Simulation summary

1. β-silicon nitride, (V<sub>N</sub>–Ti<sub>Si</sub>) defect complex, charge -3, spin 1, on the N site with 3 Si at a mean 1.74 Å, about Cs symmetry: r2SCAN on HSE06 geometries (remark: the ground state is unsure) net spin on all the N atoms 0.35 electrons, net spin on all the Si atoms 0.42 electrons, net spin on all the Ti atoms 1.23 electrons